[PET-OMat-S (machine-learned potential)] tetragonal CuIn3P2S2 [P-4m2]: volume = 24 Å³/atom
[GFN1-xTB (tight binding)] Ti2Mo2S5Se3 [P3m1], +2.25% shear strain between [11-20] and [1-100] (remark: doubtful: the gap is so narrow that the bands may be crossed or inverted): calculated smallest direct gap = 0.461 eV
[r2SCAN] SnGe5 [Imm2], +4.5% biaxial strain in the (010) plane, other dimensions held: lowest optical phonon at the zone centre (negative if imaginary) = 69.32 cm⁻¹
[LDA] rock-salt SnTe [Fm-3m], +3% uniaxial strain along [110], other dimensions held: energy relative to the unstrained cell = 7.530 meV/atom, uniaxial stress, positive in tension = 2.560 GPa
[HSE06] monoclinic beryllium manganese selenide (BeMn3Se4) [Cm]: mean electron effective mass = 0.28 m_e
[PET-MAD-S 1.6 (machine-learned potential)] Sc3In4Si2 [P-62m]: bulk modulus = 74 GPa
[r2SCAN] monoclinic MgPb2SnSeS3 [Pm]: mean distance from S to its 6 nearest neighbours = 2.904 Å, mean distance from Se to its 6 nearest neighbours = 2.964 Å
[LDA] YTi2Mn3 [P4/mmm], on the lattice of YTi2Ru3: density of states within about 0.2 eV of the Fermi level = 1.145 states/eV per atom, spin polarisation near the Fermi level = -53.21 %, largest spin moment on one atom = 1.757 μB